Simulation summary

At the r2SCAN+rVV10 level, acetylacetone (enol) adsorbed on TiN(111), with a full layer of O in the places of the next N (coverage 1.08 per nm², intact) (remark: an idealized termination; at best metastable, as a reacted form is lower in r2SCAN+rVV10; a bond of the surface opens) shows a shortest bond from adsorbate O to surface Ti of 1.91 Å, a shortest hydrogen bond (O-H···O, from the adsorbate's H to the acceptor) of 1.77 Å, a largest change in C-O bond length on adsorption of 0.041 Å, a largest change in O-H bond length on adsorption of -0.037 Å and a largest change in C-C bond length on adsorption of -0.033 Å.